Within optB88-vdW//rev-vdW-DF2, the reaction CH3OH* → CH2OH* + H* on Ru(0001) precovered with 5.9 C2H5 per nm² (1.02 nm² cell) (remark: the same calculation in rev-vdW-DF2 missed its lab check on clean surfaces' barriers; the barrier may be too high, as the path starts above the reactants' lowest state; it binds differently on the clean surface) is found to have a difference in gas-referenced transition-state energy between the covered and clean surfaces (covered − clean) of 0.87 eV.